Computed values

| compound | space group | case | theory | remark | result |
|---|---|---|---|---|---|
| MgSnPSb | I2$_{1}$2$_{1}$2$_{1}$ | - | PBEsol | - | effective mass of electrons 0.07 m_e |
| AlGaSSe$_{2}$ | Cm | Cm ordering, 71% unlike pairs | HSEsol | doubtful: it includes the strain energy of another functional's geometry | ΔE relative to the Cc configuration -0.104 meV/atom |
| K$_{2}$ScTlCl$_{6}$ | R3 | R3 ordering, 30% unlike pairs | PBE0-1/3 | doubtful: it includes the strain energy of another functional's geometry | energy measured from that of the R3 ordering with an unlike-pair fraction of 100% -1.649 meV/atom |
| Ag$_{2}$ZnSiS$_{4}$ | Pc | uniaxial [001] strain of +1.5% | HSE06 | - | effective mass of electrons 0.23 m_e |
| Ag2CdSiTe4 | Aem2 | - | PET-OMat-S (machine-learned potential) | - | bulk modulus B 35 GPa |
| Fe3B | Pnma | +2% biaxial strain in the (010) plane | HISS | - | electronic density of states near the Fermi level (within about 0.4 eV) 0.230 states/eV per atom; degree of spin polarisation around E$_{F}$ -13.02 %; highest spin moment of any atom 3.026 μ_B |
| InYZn | P$\bar{6}$2m | - | HSE06 | - | calculated band gap 0.00 eV |
| Zn4SSeTe2 | #12 | - | AM05 | - | electronic density of states near the Fermi level (within about 0.2 eV) 0.245 states/eV per atom |
| Rb$_{2}$Sn$_{2}$PBi | P3m1 | - | PBEsol+D3(BJ) | - | calculated band gap 0.00 eV |
| CuAlSiTe$_{4}$ | I$\bar{4}$ | - | PBEsol | - | heat of formation -0.17 eV per atom |
| TbPtBi | F$\bar{4}$3m | - | HSE06 | - | calculated band gap 0.00 eV |
| SnBr$_{2}$ | Pnma | uniaxial [001] strain of +3% | LDA | - | V/N 29.1 Å³ per atom |
| SrZrSb | I4/mmm | - | TM | - | V/N 28.9 Å³ per atom |
| Al$_{2}$PAs | Pmn2$_{1}$ | uniaxial [010] strain of +2.4% | PBEsol | - | effective mass of electrons 0.32 m_e |
| CF$_{4}$ | Cmc2$_{1}$ | - | optB88-vdW | doubtful | harmonic mean of the directional hole effective masses 4.707 m_e |
| Sc5Co | C2/m | +0.5% biaxial strain in the (001) plane | PBEsol | - | V/N 20.7 Å³ per atom |